{"formula": "N₃NbTi₂", "sg": "I4/mmm", "case": "(001)-oriented surface, 6.4 Å thin film", "xc": "PBEsol", "electronic density of states near the Fermi level (within about 0.2 eV) [states/eV per atom]": 0.351}
{"formula": "FeCrSi2", "sg": "P21", "case": "(001) surface, 9.0 Å film", "xc": "PBEsol", "mean NN distance [Å]": 2.273, "slab thickness between the outermost nuclei [Å]": 8.156, "minimum distance between any two atoms [Å]": 2.218}
{"formula": "CuZnH3", "sg": "Pm-3m", "xc": "PET-OMat-S (machine-learned potential)", "atomic volume [Å^3/atom]": 8.7}
{"formula": "Ag", "sg": "Fm-3m", "case": "(111) surface, 7.2 Å film", "xc": "PBE", "mean NN distance [Å]": 2.921, "slab thickness between the outermost nuclei [Å]": 4.759, "minimum distance between any two atoms [Å]": 2.921}
{"formula": "Ge₂HfTe₈Ti", "sg": "Cm", "xc": "optB88-vdW", "remark": "doubtful: it includes the strain energy of another functional's geometry", "formation enthalpy [eV per atom]": -0.42}
{"formula": "HfNi2Si2", "sg": "I4/mmm", "case": "(100) surface, 3.7 Å film", "xc": "r2SCAN", "work function [eV]": 4.48}
{"formula": "HfPtSi", "sg": "Pnma", "case": "V_Hf⁰ center, 24-atom supercell, referenced to the pure elements", "xc": "PBE", "remark": "doubtful: it includes the strain energy of another functional's geometry", "formation enthalpy [eV]": 3.61}
{"formula": "O₂PbZn", "sg": "P4mm", "case": "2D form, number of layers: 3", "xc": "PBE", "remark": "doubtful", "conduction band minimum below the vacuum level [eV]": 3.95}
{"formula": "AlBi₂Ga", "sg": "P4̄m2", "case": "Sn_Ga center, 1 out of 8", "xc": "PBEsol", "a [Å]": 4.515, "cell parameter along the c axis [Å]": 6.374, "average distance from the dopant site to its 4 nearest neighbors [Å]": 2.923, "change in average atomic volume [%]": 1.557}
{"formula": "FeRu", "sg": "C2/m", "xc": "PBEsol", "formation enthalpy [eV per atom]": 0.06}
{"formula": "MoS₈W₃", "sg": "Pmm2", "case": "V_W⁰ center (site 3 of 3), 24-atom supercell, referenced to the pure elements", "xc": "LDA", "remark": "doubtful: it includes the strain energy of another functional's geometry", "formation enthalpy [eV]": 6.66}
{"formula": "GeN₄Si₂", "sg": "Imma", "case": "Si_Ge⁰ center, 28-atom supercell, referenced to the pure elements", "xc": "SevenNet-0 (machine-learned potential)", "formation enthalpy [eV]": -2.58}